According to r²SCAN, Ag5Te4 in I4/m, tetragonal has an E_f of -0.01 eV per atom.
According to r2SCAN+rVV10, Tl2ReBr6 in P-1 has an E_f of -0.70 eV per atom.